First-principles data

Compound & Space group & Functional & Bulk modulus B$_0$ [GPa] \\
\hline
Co4PtGa5 & P4/mmm & r²SCAN & 187 \\
Pd2PtGa & Fmmm & r²SCAN & 186 \\
monoclinic Ca$_2$ScNbO$_6$ & C2/m & r²SCAN & 168 \\
ZnGa3Al & P-1 & r²SCAN & 65 \\
rhombohedral Ti$_2$Co$_3$Si$_2$ & R3m & r²SCAN & 200 \\
trigonal CaCu$_2$AgAs$_2$ & P-3m1 & r²SCAN & 75 \\
orthorhombic SrCaZnAsP & Cmc2$_1$ & r²SCAN & 52 \\
Rh2Se3 & Pbcn & r²SCAN & 134 \\